[PBEsol] SmCoGe, slab cut parallel to the (100) plane, ≈11-Å-thick layer: near-Fermi-level density of states (DOS, window half-width ≈ 0.2 eV) = 3.470 states/eV per atom, near-E_F spin polarization = 86.16 %, largest local spin magnetic moment μ_spin = 5.586 μB
[r2SCAN] Fe3Co4Pt (I4/mmm), neutral Pt-on-Co antisite, 32-atom cell: near-Fermi-level density of states (DOS, window half-width ≈ 0.4 eV) = 0.529 states/eV per atom, near-E_F spin polarization = -54.92 %, total spin moment per cell = 64.26 μB, largest local spin magnetic moment μ_spin = 3.188 μB
[r²SCAN+rVV10] FeCoNi6 (Cmcm): near-Fermi-level density of states (DOS, window half-width ≈ 0.4 eV) = 0.856 states/eV per atom, near-E_F spin polarization = -68.93 %, largest local spin magnetic moment μ_spin = 3.190 μB
[WC] VWO5 (C2/c): near-Fermi-level density of states (DOS, window half-width ≈ 0.4 eV) = 0.378 states/eV per atom
[HSE06] AgAlO2 (Pna21), Na substituting for Ag, 1 in 8: substitution energy E_sub = -2.78 eV
[HSE12s+SOC] TiMo3, slab cut parallel to the (010) plane, roughly 9 Å in thickness, a {110} face of the cubic parent, outermost titanium substituted with aluminum: electron work function = 4.65 eV
[WC] Ba2CaRuO6 (Fm-3m) (remark: not the ground state): ΔH_f = -2.29 eV per atom
[MGGAC] PbF3 (Fm-3m): hole conductivity effective mass (directional harmonic mean) = 0.962 m₀